Calculated properties

Calculations on solid hydrogen peroxide (HO) (P41212, tetragonal) (at 8 GPa) with HSE06+BSE yield a binding energy of the first direct exciton of 3.275 eV, a lowest bright exciton energy of 4.568 eV and an index of refraction n at a wavelength of 589 nm accounting for electron-hole attraction of 1.672.

With HSE06+BSE, we obtain for CaClNSr (R3m, rhombohedral) a binding energy of the first direct exciton of 0.527 eV and a lowest bright exciton energy of 2.629 eV.

Calculations on CdMg3O4 (Pmm2, orthorhombic) (on the lattice of Mg3ZnO4) with HSE06+BSE yield a binding energy of the first direct exciton of 0.534 eV, a lowest bright exciton energy of 3.505 eV and an index of refraction n at a wavelength of 589 nm accounting for electron-hole attraction of 1.884.

With HSE06+BSE, we obtain for zinc-blende beryllium sulphide (+2% uniaxial strain along [001]) a binding energy of the first direct exciton of 0.340 eV, a lowest bright exciton energy of 6.284 eV and an index of refraction n at a wavelength of 589 nm accounting for electron-hole attraction of 2.501.

Calculations on BrF2Na (P63/mmc, hexagonal) (at 16 GPa) with G0W0+BSE yield a binding energy of the first direct exciton of 1.513 eV and an index of refraction n at a wavelength of 589 nm accounting for electron-hole attraction of 1.633.

With HSE06+BSE, we obtain for Ba2F6Pb (Immm, orthorhombic) (+1.6% biaxial strain in the (010) plane) a binding energy of the first direct exciton of 1.440 eV, a lowest bright exciton energy of 5.158 eV and an index of refraction n at a wavelength of 589 nm accounting for electron-hole attraction of 1.716.

Calculations on InB3N4 (P-43m) (at 6 GPa) with HSE06+BSE yield a binding energy of the first direct exciton of 0.278 eV and an index of refraction n at a wavelength of 589 nm accounting for electron-hole attraction of 2.371.

With HSE06+BSE, we obtain for F6MgTl2Zn (Fm-3m, cubic) a binding energy of the first direct exciton of 0.494 eV and an index of refraction n at a wavelength of 589 nm accounting for electron-hole attraction of 1.986.

Calculations on vacancy-ordered double perovskite cesium hexabromozirconate (Fm-3m, cubic) with HSE06+BSE yield a binding energy of the first direct exciton of 1.720 eV and a lowest bright exciton energy of 2.752 eV.

With HSE06+BSE, we obtain for aluminium thiophosphate (P222, orthorhombic) a binding energy of the first direct exciton of 1.166 eV and an index of refraction n at a wavelength of 589 nm accounting for electron-hole attraction of 2.198.

With HSE06+BSE, we obtain for SrMgZn2F8 (Cmmm) (+2.4% biaxial strain in the (001) plane, other dimensions held) a binding energy of the first direct exciton of 2.020 eV, a lowest bright exciton energy of 5.864 eV and an index of refraction n at a wavelength of 589 nm accounting for electron-hole attraction of 1.533.

With G0W0+BSE, we obtain for zinc metasilicate (Amm2, orthorhombic) (on the lattice of ZnGeO3) a binding energy of the first direct exciton of 0.809 eV and an index of refraction n at a wavelength of 589 nm accounting for electron-hole attraction of 1.634. Experiment gives unstrained ZnSiO3 (amorphous) a refractive index of 1.65 (at 589 nm).

Calculations on Cl2H5N (Imm2, orthorhombic) with HSE06+BSE yield a binding energy of the first direct exciton of 1.191 eV, a lowest bright exciton energy of 5.680 eV and an index of refraction n at a wavelength of 589 nm accounting for electron-hole attraction of 1.685.

Calculations on Cs2Cd2BrCl5 (Cm) with G0W0+BSE yield a binding energy of the first direct exciton of 0.815 eV, a lowest bright exciton energy of 4.895 eV and an index of refraction n at a wavelength of 589 nm accounting for electron-hole attraction of 1.799.

Calculations on O9PbSi4 (C2, monoclinic) with G0W0+BSE yield a binding energy of the first direct exciton of 0.748 eV and an index of refraction n at a wavelength of 589 nm accounting for electron-hole attraction of 1.927.

With HSE06+BSE, we obtain for CaCdF2H2O2 (Pm, monoclinic) a binding energy of the first direct exciton of 1.138 eV, a lowest bright exciton energy of 3.920 eV and an index of refraction n at a wavelength of 589 nm accounting for electron-hole attraction of 1.670.